Computed values

Formula & Space group & Case & Functional & Remark & Result & experiment \\
\hline
Li2BaGeO4 & I-42m & - & hybrid DFT (HSE06) & - & calculated E_g 5.67 eV & - \\
LuSi & Cmcm & on the lattice of HfSi & MACE-MPA-0 (machine-learned potential) & - & lowest zone-center optical phonon frequency (negative if imaginary) 136.5 cm-1 & - \\
Sn2CuIn & P4/mmm & on the lattice of Ag2CuIn & vdW-DF-cx & doubtful & Fermi-surface average of v_F 11.45 10⁵ m/s & - \\
Au2SnS3 & Cc & - & DFT (PBEsol) & doubtful & ε(0) 18.7 & - \\
Mg5CdPt4Au2 & I4/mmm & at 10 GPa & DFT (PBEsol) & - & volume 15.1 Å^3/atom & - \\
Ca4TaNbN6 & C2 & - & DFT (r2SCAN) & - & lowest zone-center optical phonon frequency (negative if imaginary) -114.0 cm-1; average ε_∞ 8.462; directionally averaged long-wavelength refractive index 2.909 & - \\
TiPt2Ga & P6_3/mmc & - & SevenNet-l3i5 (machine-learned potential) & - & C44 17.53 GPa; Voigt-Reuss-Hill Poisson ratio ν_VRH 0.422; longitudinal sound velocity v_l (polycrystalline) 4.107 km/s; v_t (polycrystal) 1.508 km/s; Debye temperature from elastic constants 200.8 K & - \\
RhSn2 & I4/mcm & +3% biaxial strain in the (110) plane, other dimensions held & DFT (r2SCAN) & - & lowest zone-center optical phonon frequency (negative if imaginary) 76.32 cm-1 & - \\
B3N2As & I-4m2 & -2.4% uniaxial strain along [001] & DFT (PBEsol) & - & volume 8.0 Å^3/atom & - \\
AuCrS2 & R-3m & -2% biaxial strain in the (10-10) plane & WC & - & magnetic moment per atom 0.00 Bohr magnetons per atom & - \\
Pb2Sn2SeS2Te & Cm & - & DFT (r2SCAN) & - & electron effective mass m* 0.14 m0 & - \\
AlAsO4 & I-4 & - & DFT (LDA) & doubtful: it includes the strain energy of another functional's geometry & heat of formation -2.25 eV per atom & AlAsO4 (P3121): formation enthalpy = -1431.1 kJ/mol (298.15 K) \\